[BEEF-vdW] trigonal MgSnS₂ (P3m1): c13 = 26.86 GPa, c33 = 62.81 GPa, c44 = 16.46 GPa, Voigt-Reuss-Hill Poisson ratio ν_VRH = 0.310, longitudinal wave velocity of the polycrystalline aggregate = 4.461 km s⁻¹, v_t (polycrystal) = 2.340 km s⁻¹
[PBEsol] rhombohedral Sr₂LaTaSe₆ (R3̄): c13 = 37.66 GPa, c33 = 58.60 GPa, c44 = 22.60 GPa, Voigt-Reuss-Hill Poisson ratio ν_VRH = 0.331, longitudinal wave velocity of the polycrystalline aggregate = 3.764 km s⁻¹, v_t (polycrystal) = 1.891 km s⁻¹